{"formula": "initially bare TiN(100) surface with N replaced by 3 Cl (2.8 per nm²)", "case": "recoil ejection of TiCl from the surface, one trajectory at a recoil energy of 10.74 eV, collective outward-normal kick to TiCl including bridging ligands, 1 Ti-N, 3 Ti-Cl and 1 Cl-Ti surface bonds, Ti 0.48 Å below the highest atom, 0.71 nm² cell, 0 K", "xc": "r²SCAN molecular dynamics", "magnetic moment within the TiCl's atomic spheres (at 10.28 fs) [μB]": 1.07, "magnetic moment within the TiCl's atomic spheres (at 21.52 fs) [μB]": 1.25, "magnetic moment within the TiCl's atomic spheres (at 32.94 fs) [μB]": 1.40, "magnetic moment within the TiCl's atomic spheres (at 46.29 fs) [μB]": 1.57, "magnetic moment within the TiCl's atomic spheres (at 59.53 fs) [μB]": 1.71, "magnetic moment within the TiCl's atomic spheres (at 74.53 fs) [μB]": 1.78}